Crystal, Symmetry, Functional, D_calc [g/cm^3], Energy above the convex hull of competing phases [meV/atom]
Ni3Ge3V2O12, "I212121, orthorhombic", r2SCAN+U, 5.47, 22